Calculated properties

* LaCo₂AlO₅ (space group P6₃/mmc, hexagonal): r²SCAN+U ΔHf -2.40 eV atom⁻¹
* CuCr₄VS₈ (space group P3m1, trigonal): r²SCAN ΔHf -0.97 eV atom⁻¹
* CuMgNi2O4 (space group I4/mcm): r²SCAN+U ΔHf -1.56 eV atom⁻¹
* Cr2Th3N6 (space group I4/mmm): r²SCAN ΔHf -1.48 eV atom⁻¹
* LaZnSiSb (space group P4̄m2, tetragonal): r²SCAN+rVV10 ΔHf -0.69 eV atom⁻¹
* ZrWO₅ (space group P1̄, triclinic): r²SCAN+rVV10 ΔHf -2.92 eV atom⁻¹
* Tl2PdTe2 (space group Immm): r²SCAN+rVV10 ΔHf -0.32 eV atom⁻¹
* CaTcO₃ (space group Pnma, orthorhombic): SCAN ΔHf -2.47 eV atom⁻¹
* YCo₄Si (space group P6̄m2, hexagonal): r²SCAN ΔHf -0.28 eV atom⁻¹
* AlCrGeSe₅ (space group C2/m, monoclinic): r²SCAN+rVV10 ΔHf -0.65 eV atom⁻¹
* Co2B2O3Se3 (space group P1): r²SCAN+rVV10 ΔHf -1.40 eV atom⁻¹
* Bi3RhZrIr3O14 (space group R-3m): r²SCAN ΔHf -1.41 eV atom⁻¹